Simulation summary

Q: What does RPBE give for Pb4AuPd (#97) (remark: doubtful: the cell and its end members may not have kept one structure)?
A: The energy of mixing from PdPb2 and AuPb2 in the I4/mcm structure is 2.798 meV/atom.